Q: What does r²SCAN give for the bound vacancy–nitrogen pair in hafnium (No. 194) (N at a site neighboring 5 Hf)?
A: The closest N-Hf contact is 2.16 Å, the distance from N to the nearest occupied ideal Hf lattice site is 2.14 Å and the off-centre distance of N from the nearest Hf vacancy site is 2.3 Å.